Simulation summary

Within LDA, calcium telluride (CaTe) [No. 194] (P = 1.5 GPa, initial structure: wurtzite) is found to have a calculated smallest direct gap of 2.241 eV. Within PBEsol, the barium palladium oxide BaPdO3 [No. 182] is found to have a calculated smallest direct gap of 1.727 eV. Al2S2Se [I41md] was studied in PBEsol, where its calculated smallest direct gap equals 2.800 eV. B2NP [No. 31] (under uniaxial strain of -2.25% in the [010] direction, other dimensions fixed) was studied in PBEsol+D3, where its calculated smallest direct gap equals 0.625 eV. B2CTe [I-42d] was studied in GLLB-SC, where its calculated smallest direct gap equals 0.699 eV. cesium nitrite (CsNO2) [No. 44] was studied in r2SCAN, where its calculated smallest direct gap equals 3.022 eV. LiAl2TaO6 [Pnnm] was studied in DD-r2SCANH, where its calculated smallest direct gap equals 6.859 eV. Within HSE06, the magnesium mercury zinc telluride MgHg3ZnTe5 [No. 160] (ε_[11-20] = -1.2%, uniaxial) is found to have a calculated smallest direct gap of 0.505 eV. Within GW (G0W0 from HSE06), Mg2SrTeO6 [No. 148] is found to have a calculated smallest direct gap of 6.675 eV. ordered MgSe0.5Te0.5 [No. 166] was studied in B3PW91, where its calculated smallest direct gap equals 2.538 eV. InSe [C2/m] was studied in HSE06+D3(BJ), where its calculated smallest direct gap equals 1.296 eV. Measurements on InSe (rhombohedral, R3m) find a smallest direct gap of 1.35 eV. ordered Sr0.5Ca0.5O2 [No. 5] was studied in DD-RSH-CAM, where its calculated smallest direct gap equals 8.172 eV.